Calculated properties

Calculations on [VO2(OH)2]⁻ dissolved in water (tetrahedral shape, 2S + 1 = 1) with ωB97M-V/SMD//B3LYP-D4 with no outer waters yield a lowest V–oxo Wiberg bond index of 1.68, a highest V–oxo Wiberg bond order of 1.69 and a WBO(V–OH) of 0.76.
With r²SCAN ΔSCF on HSE06 geometries, we obtain for a Si atom (bonded to 3 O at 1.61 to 1.64 Å and 1 Si at 2.38 Å; 1.1 Å from the defect's centre; 4.1 Å into the amorphous SiO2 from the interface) at an O vacancy (charge 0; 4.7 Å into the amorphous SiO2 from the interface) in a stack of Si(110) with an overlayer of SiO2 (remark: atoms' shifts narrowly missed their lab check; one small model of the interface; the frozen core made Si's shifts 12% too large in test molecules; includes this model's interface dipole) a Si 2p binding energy minus its mean over interior atoms of the silicon without the defect of 3.13 eV.
With r²SCAN+rVV10, we obtain for gadolinium- and gallium-doped Pca2_1 ZrO2 with the two dopants on 3.12% and 3.12% of the cation sites respectively and 1.56% of the O sites vacant for charge compensation (zero stress, single Zr30GdGaO63 SQS cell, homogeneous polarization switching with polar and spacer layers interchanged) (remark: 4f levels left out) a volume per cation at the transition state of 34.10 Å^3 and a computed Eg (at the transition state) of 4.2 eV.
With r2SCAN, we obtain for wz-ZnO with Mg on 50% of all cation sites, added plane by plane to adjacent (0001) layers (stress-free Zn24Mg24O48 supercell, lowest-barrier unconstrained polarization reversal pathway found in 48 f.u.) (remark: not checked against measurements; its saddle is one of uniform reversal) an energy barrier to polarisation reversal, ΔEb of 39.2 meV per formula unit.